DFT-r2SCAN gives an orthorhombic AlFeHf(001) slab (Amm2) a surface formation energy of 2.23 J/m^2.
G0W0@r2SCAN (with r2SCAN's spin-orbit coupling added) predicts that tetragonal ordered Ge0.5Si0.5S2 (I-4) has a computed spin-orbit-corrected G0W0 minimum direct gap of 4.36 eV and a computed Eg,dir − Eg (G0W0+SOC) of 0.33 eV.
DFT-r2SCAN gives tetragonal Zn6MnLi (P4/mmm) an E_f of -0.11 eV/atom.
DFT-r2SCAN predicts that monoclinic Sc2GeTe4 (C2/m) has a r2SCAN-calculated ε_inf of 14.71.
DFT-r2SCAN gives a cubic SnZr3N(110) slab (Pm-3m) a surface formation energy of 1.30 J/m^2.
DFT-r2SCAN predicts that cubic TaSr6O8 (Fm-3m) (remark: the magnetic order is undecided) has a maximum local magnetic moment of 0.02 μB, a volume magnetization μ0M of 0.04 T and an abs(P(EF)) of 60 %.
r2SCAN+rVV10 gives orthorhombic cesium ruthenate (Pnma) a K0 of 27 GPa.
DFT-r2SCAN predicts that M′-samarium tantalate has a cell volume per atom of 12.8 Å³ per atom.
DFT-r2SCAN gives a neutral Fe vacancy defect in CsCl-type iron monosilicide (Fe-rich) an E_form of 0.53 eV.
DFT-r2SCAN predicts that the (130) surface of Hf2ZrAlN (Cmcm) (remark: on (130), O next to Hf and Zr, H to Al, Hf and Zr) has an E_ads(dissociated H2O, adjacent fragments, r2SCAN) of -2.88 eV.
r2SCAN+rVV10 gives tetragonal ordered Ba0.5Sr0.5TiO3 (P4/mmm) a cell volume per atom of 12.2 Å³ per atom.
r2SCAN+rVV10 predicts that tetragonal Sc5SiS4 (I4/m) has a ρ of 3.49 g/cm³, a formation energy ΔEcp relative to the most competing phases of 3 meV per atom, an atomization energy per atom of 5.73 eV/atom and a density of states at the Fermi level of 0.40 per eV per atom.